DFT results

The (100) surface of HfZrTi2O8 (space group Imm2) (10.1 Å film) was studied in SCAN, where its conduction band minimum below the vacuum level equals 5.41 eV.

A (11-20)-oriented surface of Nb₂CN (space group P3m1) (5.0 Å thick film) was studied in vdW-DF-C09, where its theoretical E_gap equals 0.00 eV.

Within r²SCAN, MgSc₂Ga₂ (space group P4/mbm) is found to have a heat of formation of -0.58 eV atom⁻¹.

A (001)-oriented surface of Ni₂AuSn (space group Cmcm) (6.5 Å thick film) was studied in GGA-PBE (remark: doubtful: it includes the strain energy of another functional's geometry), where its specific surface energy equals 0.92 J m⁻².